Computed values

Sc5CuAl4 in #123
functional: DFT (r2SCAN)
bare Drude plasma energy: 3.30 eV
lowest principal unscreened plasma frequency: 2.86 eV
lowest plasmon energy ħω_pl: 14.19 eV
plasmonic quality factor −ε_1/ε_2 at 633 nm: 0.03
α_s (opaque sample): 44 %
VLT (10 nm film): 23 %

PdBi in P63/mmc
functional: DFT (r2SCAN)
bare Drude plasma energy: 7.04 eV
lowest principal unscreened plasma frequency: 6.59 eV
lowest plasmon energy ħω_pl: 10.99 eV
plasmonic quality factor −ε_1/ε_2 at 633 nm: 0.99
α_s (opaque sample): 26 %
VLT (10 nm film): 29 %

Y2Ir3Cu in R-3m
functional: DFT (r2SCAN)
bare Drude plasma energy: 4.00 eV
lowest plasmon energy ħω_pl: 13.74 eV
plasmonic quality factor −ε_1/ε_2 at 633 nm: 0.12
α_s (opaque sample): 38 %
VLT (10 nm film): 21 %
spectral width of the hyperbolic regime: 0.00 eV

YScIn in #107
functional: DFT (r2SCAN)
bare Drude plasma energy: 3.00 eV
lowest principal unscreened plasma frequency: 0.97 eV
lowest plasmon energy ħω_pl: 12.63 eV
α_s (opaque sample): 46 %
VLT (10 nm film): 29 %
spectral width of the hyperbolic regime: 0.11 eV

Mg2In5 in C2/c
functional: DFT (r2SCAN)
bare Drude plasma energy: 7.11 eV
lowest principal unscreened plasma frequency: 6.84 eV
lowest plasmon energy ħω_pl: 11.23 eV
plasmonic quality factor −ε_1/ε_2 at 633 nm: 3.1
α_s (opaque sample): 9 %
VLT (10 nm film): 16 %

SrCuTe2Se4 in I-42m
functional: r2SCAN+rVV10
bare Drude plasma energy: 3.66 eV
lowest principal unscreened plasma frequency: 2.22 eV
lowest plasmon energy ħω_pl: 15.89 eV
plasmonic quality factor −ε_1/ε_2 at 633 nm: 0.23
α_s (opaque sample): 51 %
VLT (10 nm film): 49 %

La2Pd4Sn3Sb in #115
functional: DFT (r2SCAN)
bare Drude plasma energy: 4.26 eV
lowest principal unscreened plasma frequency: 3.05 eV
lowest plasmon energy ħω_pl: 11.99 eV
plasmonic quality factor −ε_1/ε_2 at 633 nm: 0.30
α_s (opaque sample): 43 %
VLT (10 nm film): 38 %

SrNi in #63
functional: DFT (r2SCAN)
bare Drude plasma energy: 3.01 eV
lowest principal unscreened plasma frequency: 2.44 eV
lowest plasmon energy ħω_pl: 6.28 eV
α_s (opaque sample): 50 %
VLT (10 nm film): 32 %
spectral width of the hyperbolic regime: 0.00 eV

YNiZn11 in #12
functional: DFT (r2SCAN)
bare Drude plasma energy: 5.14 eV
lowest principal unscreened plasma frequency: 4.73 eV
lowest plasmon energy ħω_pl: 12.60 eV
plasmonic quality factor −ε_1/ε_2 at 633 nm: 0.16
α_s (opaque sample): 33 %
VLT (10 nm film): 20 %

Ti5Mn2Ga in I4/mmm
functional: DFT (r2SCAN)
bare Drude plasma energy: 2.38 eV
lowest principal unscreened plasma frequency: 2.16 eV
lowest plasmon energy ħω_pl: 16.17 eV
α_s (opaque sample): 44 %
VLT (10 nm film): 17 %
spectral width of the hyperbolic regime: 0.00 eV

LiAcPd2Ge2 in P-3m1
functional: DFT (r2SCAN)
bare Drude plasma energy: 4.86 eV
lowest principal unscreened plasma frequency: 4.31 eV
lowest plasmon energy ħω_pl: 13.38 eV
plasmonic quality factor −ε_1/ε_2 at 633 nm: 0.22
α_s (opaque sample): 43 %
VLT (10 nm film): 36 %

BaMg5Zn2 in #71
functional: DFT (r2SCAN)
bare Drude plasma energy: 5.03 eV
lowest principal unscreened plasma frequency: 4.51 eV
lowest plasmon energy ħω_pl: 10.12 eV
plasmonic quality factor −ε_1/ε_2 at 633 nm: 0.79
α_s (opaque sample): 28 %
VLT (10 nm film): 26 %

Ag4Au3Ga in #71
functional: DFT (r2SCAN)
bare Drude plasma energy: 7.80 eV
lowest principal unscreened plasma frequency: 7.27 eV
plasmonic quality factor −ε_1/ε_2 at 633 nm: 3.3
α_s (opaque sample): 17 %
VLT (10 nm film): 46 %
spectral width of the hyperbolic regime: 0.00 eV

VMo2Ir3 in #47
functional: DFT (r2SCAN)
bare Drude plasma energy: 6.74 eV
lowest principal unscreened plasma frequency: 6.64 eV
lowest plasmon energy ħω_pl: 13.07 eV
α_s (opaque sample): 34 %
VLT (10 nm film): 10 %
spectral width of the hyperbolic regime: 0.00 eV

Y4Pd3Al16 in #123
functional: DFT (r2SCAN)
bare Drude plasma energy: 3.07 eV
lowest principal unscreened plasma frequency: 1.94 eV
lowest plasmon energy ħω_pl: 15.41 eV
α_s (opaque sample): 42 %
VLT (10 nm film): 16 %
spectral width of the hyperbolic regime: 0.00 eV

Ni2AgIn2 in #127
functional: DFT (r2SCAN)
bare Drude plasma energy: 5.08 eV
lowest principal unscreened plasma frequency: 4.60 eV
lowest plasmon energy ħω_pl: 11.46 eV
α_s (opaque sample): 43 %
VLT (10 nm film): 23 %
spectral width of the hyperbolic regime: 0.00 eV

CaNb2Ru3 in #123
functional: DFT (r2SCAN)
bare Drude plasma energy: 2.45 eV
lowest plasmon energy ħω_pl: 11.11 eV
α_s (opaque sample): 42 %
VLT (10 nm film): 16 %
spectral width of the hyperbolic regime: 0.00 eV
mean imaginary part of the interband dielectric function from 800 to 2500 nm: 41

Hf2Mn2Al in #127
functional: DFT (r2SCAN)
bare Drude plasma energy: 3.91 eV
lowest principal unscreened plasma frequency: 3.25 eV
lowest plasmon energy ħω_pl: 16.44 eV
plasmonic quality factor −ε_1/ε_2 at 633 nm: 0.04
α_s (opaque sample): 42 %
VLT (10 nm film): 21 %

FeBe4Al in #216
functional: DFT (r2SCAN)
bare Drude plasma energy: 2.49 eV
lowest plasmon energy ħω_pl: 20.21 eV
α_s (opaque sample): 51 %
VLT (10 nm film): 19 %
mean imaginary part of the interband dielectric function from 800 to 2500 nm: 21

LaIrGa in #194
functional: DFT (r2SCAN)
bare Drude plasma energy: 4.55 eV
lowest plasmon energy ħω_pl: 13.28 eV
α_s (opaque sample): 41 %
VLT (10 nm film): 24 %
spectral width of the hyperbolic regime: 0.00 eV
mean imaginary part of the interband dielectric function from 800 to 2500 nm: 31

La2RhPtIn4 in #38
functional: DFT (r2SCAN)
bare Drude plasma energy: 3.36 eV
lowest principal unscreened plasma frequency: 3.21 eV
lowest plasmon energy ħω_pl: 12.44 eV
α_s (opaque sample): 45 %
VLT (10 nm film): 22 %
spectral width of the hyperbolic regime: 0.00 eV

ordered La3SiTe1.5Se0.5 in #12
functional: r2SCAN+rVV10
bare Drude plasma energy: 3.11 eV
lowest principal unscreened plasma frequency: 2.83 eV
lowest plasmon energy ħω_pl: 0.93 eV
spectral width of the transmission window above the plasmon: 0.00 eV
α_s (opaque sample): 66 %
VLT (10 nm film): 51 %

Pd8AlSi2 in C2/m
functional: DFT (r2SCAN)
bare Drude plasma energy: 4.97 eV
lowest principal unscreened plasma frequency: 4.42 eV
lowest plasmon energy ħω_pl: 16.77 eV
plasmonic quality factor −ε_1/ε_2 at 633 nm: 0.15
α_s (opaque sample): 38 %
VLT (10 nm film): 27 %

La3InTe2 in Immm
functional: r2SCAN+rVV10
bare Drude plasma energy: 2.12 eV
lowest principal unscreened plasma frequency: 1.78 eV
lowest plasmon energy ħω_pl: 10.69 eV
α_s (opaque sample): 58 %
VLT (10 nm film): 50 %
spectral width of the hyperbolic regime: 0.00 eV

Ca2MgGeN in #123
functional: DFT (r2SCAN)
bare Drude plasma energy: 3.31 eV
lowest principal unscreened plasma frequency: 2.19 eV
lowest plasmon energy ħω_pl: 2.06 eV
spectral width of the transmission window above the plasmon: 0.00 eV
α_s (opaque sample): 60 %
VLT (10 nm film): 57 %

Cu3Au2Zn6 in #44
functional: DFT (r2SCAN)
bare Drude plasma energy: 6.58 eV
lowest principal unscreened plasma frequency: 6.18 eV
lowest plasmon energy ħω_pl: 12.00 eV
plasmonic quality factor −ε_1/ε_2 at 633 nm: 0.88
α_s (opaque sample): 26 %
VLT (10 nm film): 28 %

NbRu3 in #139
functional: DFT (r2SCAN)
bare Drude plasma energy: 7.19 eV
lowest principal unscreened plasma frequency: 7.12 eV
lowest plasmon energy ħω_pl: 10.30 eV
plasmonic quality factor −ε_1/ε_2 at 633 nm: 0.32
α_s (opaque sample): 27 %
VLT (10 nm film): 11 %

Ag2ScZr2S6 in P-31m
functional: DFT (r2SCAN)
bare Drude plasma energy: 2.39 eV
lowest principal unscreened plasma frequency: 1.70 eV
lowest plasmon energy ħω_pl: 0.98 eV
spectral width of the transmission window above the plasmon: 0.82 eV
α_s (opaque sample): 71 %
VLT (10 nm film): 49 %

Sc3P2S in Immm
functional: DFT (r2SCAN)
bare Drude plasma energy: 4.45 eV
lowest principal unscreened plasma frequency: 4.33 eV
lowest plasmon energy ħω_pl: 1.24 eV
spectral width of the transmission window above the plasmon: 0.00 eV
α_s (opaque sample): 59 %
VLT (10 nm film): 46 %

hexagonal Laves phase ReBe2
functional: DFT (r2SCAN)
bare Drude plasma energy: 5.76 eV
lowest principal unscreened plasma frequency: 5.32 eV
lowest plasmon energy ħω_pl: 9.05 eV
plasmonic quality factor −ε_1/ε_2 at 633 nm: 0.17
α_s (opaque sample): 37 %
VLT (10 nm film): 19 %

TiNiP in #189
functional: DFT (r2SCAN)
bare Drude plasma energy: 2.61 eV
lowest principal unscreened plasma frequency: 2.10 eV
lowest plasmon energy ħω_pl: 20.92 eV
α_s (opaque sample): 49 %
VLT (10 nm film): 25 %
spectral width of the hyperbolic regime: 0.00 eV

Pd2Cu5Au5 in C2/m
functional: DFT (r2SCAN)
bare Drude plasma energy: 6.45 eV
lowest principal unscreened plasma frequency: 5.63 eV
plasmonic quality factor −ε_1/ε_2 at 633 nm: 0.78
α_s (opaque sample): 28 %
VLT (10 nm film): 33 %
spectral width of the hyperbolic regime: 0.00 eV